AsCdPSi (I2₁2₁2₁)
functional: r2SCAN+rVV10
mass density: 4.58 g/cm³
formation energy with respect to competing phases: 6 meV atom⁻¹
cohesive energy (E_coh): 3.42 eV per atom

Mg4Nb2O9 (P-3c1)
functional: r²SCAN
area fraction of {0001} facets in the Wulff shape: 10.5 %

F₆MnSi (R-3)
functional: r2SCAN+U
ΔEf: -3.3 eV per atom

Cu-Zr-Sn compound Cu₂ZrSn (P6₃/mmc), (11-21) slab
functional: GGA-PBEsol
E_surf: 1.6 J m⁻²

niobium nickel silicide Nb₂NiSi₂ (C2/m), (31-1) slab
functional: the study of adsorption in HSE06 (starting from r2SCAN's structures)
ΔE_O* (HSE06): -2.575 eV

V-Al compound VAl₈ (I4/mmm), (301) slab
functional: r²SCAN
H adsorption energy (r2SCAN): -0.31 eV
Cl adsorption energy (r2SCAN): -1.43 eV
r2SCAN-calculated ΔΔE_ads(H − Cl): 1.12 eV

manganese palladium antimonide MnPd₅Sb (P4/mmm)
functional: r²SCAN
degree of elongation of the equilibrium particle shape: 1
flatness of the minimum-surface-energy crystal shape: 1.052
area fraction of the dominant facet family in the Wulff shape: 46 %
weighted surface energy γ̄ (Wulff shape): 1.36 J m⁻²
formation energy of a 5-nanometer particle: -0.251 eV per atom
sphericity Ψ of the equilibrium particle shape: 0.95

rubidium neodymium selenide RbNdSe₂ (R-3m)
functional: r2SCAN+rVV10
shear modulus: 24 GPa
tensile modulus: 59 GPa

magnesium cobalt silicide Mg₂Co₃Si (P6₃/mmc)
functional: r²SCAN
cell volume per atom: 13 Å³/atom

As₂CrCuS₆ (111) (C2)
functional: r2SCAN+rVV10
remark: may be polar
E_surf: 0.2 J m⁻²

calcium magnesium zinc oxide Ca₂₄Mg₇ZnO₃₂ (Fmmm)
functional: r2SCAN0
ΔEf: -3.0 eV per atom

Ta-Nb-Mo compound Ta₅Nb₅Mo₂ (C2/m)
functional: r²SCAN
shear modulus: 40 GPa
tensile modulus: 112 GPa